| crystal | space group | case | theory | result |
|---|---|---|---|---|
| TaNb3As2P2 | Cm | -2.4% biaxial strain in the (001) plane | GGA-PBEsol | lowest zone-center optical phonon frequency (negative if imaginary) 139.0 cm-1 |
| Be4Te3Se | Amm2 | - | GGA-PBEsol | lowest zone-center optical phonon frequency (negative if imaginary) 24.44 cm-1; average electronic part of the relative permittivity 6.912; long-wavelength refractive index n∞ averaged over polarisation directions 2.629 |